Within r2SCAN, Ca3Al2N4 in C2/c is found to have a phonon thermal conductivity κph in the direction where it is highest, from the Boltzmann equation with r2SCAN at 300 K of 6.64 W/(m·K).
Within r2SCAN, HoBiO3 in R3c is found to have a phonon thermal conductivity κph in the direction where it is highest, from the Boltzmann equation with r2SCAN at 300 K of 3.47 W/(m·K).
Within r2SCAN, strontium orthoborate in R-3c is found to have a phonon thermal conductivity κph in the direction where it is highest, from the Boltzmann equation with r2SCAN at 300 K of 1.41 W/(m·K).
half-Heusler TaFeSb was studied in r2SCAN, where its phonon thermal conductivity κph in the direction where it is highest, from the Boltzmann equation with r2SCAN at 300 K equals 31.01 W/(m·K).
Within r2SCAN+rVV10, Ga4GeS4 in Pa-3 is found to have a phonon thermal conductivity κph in the direction where it is highest, from the Boltzmann equation with r2SCAN at 300 K of 8.79 W/(m·K).
Within r2SCAN, TlSbO4 in P21/c is found to have a phonon thermal conductivity κph in the direction where it is highest, from the Boltzmann equation with r2SCAN at 300 K of 8.62 W/(m·K).
GaAl2N3 in Cm was studied in r2SCAN, where its phonon thermal conductivity κph in the direction where it is highest, from the Boltzmann equation with r2SCAN at 300 K equals 156.03 W/(m·K).
Ag2Al2TeS3 in C2 was studied in r2SCAN, where its phonon thermal conductivity κph in the direction where it is highest, from the Boltzmann equation with r2SCAN at 300 K equals 0.85 W/(m·K).
Within r2SCAN, magnesium hydroxide fluoride in Pnma is found to have a phonon thermal conductivity κph in the direction where it is highest, from the Boltzmann equation with r2SCAN at 300 K of 14.85 W/(m·K).
Within r2SCAN, PbZrO4 in P2/c (temperature: 300) is found to have a phonon thermal conductivity κph in the direction where it is highest, from the Boltzmann equation with r2SCAN at 300 K of 10.80 W/(m·K), a lattice contribution to the thermal conductivity at 300 K (directional average, single isotope per element, r2SCAN + BTE) of 9.16 W/(m·K), a r2SCAN BTE 4ph share of heat-carrying phonon scattering at T = 300 K of 3.2 %, a κ-weighted median phonon MFP (r2SCAN, BTE, 300 K) of 47.2 nm, a lattice thermal conductivity along the a axis at 300 K from the Boltzmann transport equation with r2SCAN of 9.80 W/(m·K) and a r2SCAN lattice thermal conductivity κL in the b direction at 300 K from the phonon Boltzmann equation of 7.20 W/(m·K).
Within r2SCAN, Zn2AsI in I-42d is found to have a phonon thermal conductivity κph in the direction where it is highest, from the Boltzmann equation with r2SCAN at 300 K of 0.97 W/(m·K).
Within r2SCAN, Cr2UO6 in P-31m (temperature: 300, grain: 20) (remark: without scattering by spins) is found to have a phonon thermal conductivity κph in the direction where it is highest, from the Boltzmann equation with r2SCAN at 300 K of 24.62 W/(m·K), a lattice contribution to the thermal conductivity at 300 K (directional average, single isotope per element, r2SCAN + BTE) of 23.57 W/(m·K), a lattice thermal conductivity along the a axis at 300 K from the Boltzmann transport equation with r2SCAN of 22.93 W/(m·K), a r2SCAN lattice thermal conductivity κL in the b direction at 300 K from the phonon Boltzmann equation of 22.93 W/(m·K) and a phonon thermal conductivity along the c axis at 300 K from r2SCAN Boltzmann transport calculations of 24.62 W/(m·K).
Within r2SCAN, Ba4OF6 in P42/nmc is found to have a phonon thermal conductivity κph in the direction where it is highest, from the Boltzmann equation with r2SCAN at 300 K of 4.31 W/(m·K).
Ca5Bi6O8Cl12 in Immm was studied in r2SCAN, where its phonon thermal conductivity κph in the direction where it is highest, from the Boltzmann equation with r2SCAN at 300 K equals 1.92 W/(m·K).
Within r2SCAN, chalcopyrite cadmium tin diphosphide in I-42d is found to have a phonon thermal conductivity κph in the direction where it is highest, from the Boltzmann equation with r2SCAN at 300 K of 17.71 W/(m·K).
CdAlSbTe in R3m (temperature: 300, grain: 2) was studied in r2SCAN, where its phonon thermal conductivity κph in the direction where it is highest, from the Boltzmann equation with r2SCAN at 300 K equals 9.84 W/(m·K), its lattice contribution to the thermal conductivity at 300 K (directional average, single isotope per element, r2SCAN + BTE) equals 9.10 W/(m·K), its r2SCAN BTE 4ph share of heat-carrying phonon scattering at T = 300 K equals 19.6 %, its κ-weighted median phonon MFP (r2SCAN, BTE, 300 K) equals 62.6 nm, its lattice thermal conductivity along the a axis at 300 K from the Boltzmann transport equation with r2SCAN equals 9.84 W/(m·K) and its r2SCAN lattice thermal conductivity κL in the b direction at 300 K from the phonon Boltzmann equation equals 9.84 W/(m·K).